According to r2SCAN, RuIr6Cu (space group P4/mmm, No. 123) has a bare Drude plasma energy of 5.82 eV, a lowest principal unscreened plasma frequency of 4.79 eV, a plasmonic quality factor −ε1/ε2 at 633 nm of 0.77, an absorptance averaged over the solar spectrum in the opaque limit of 22 %, a visible transmittance T_vis at a film thickness of 10 nm of 9 % and a width of the energy range where the principal components of Re ε differ in sign of 0.00 eV.
According to r2SCAN, Sc2CuZn (space group Fm-3m, No. 225) has a bare Drude plasma energy of 5.27 eV, a lowest plasmon energy of 13.24 eV, an absorptance averaged over the solar spectrum in the opaque limit of 47 %, a visible transmittance T_vis at a film thickness of 10 nm of 41 % and a mean ε2 over 800–2500 nm (interband only, no Drude term) of 11.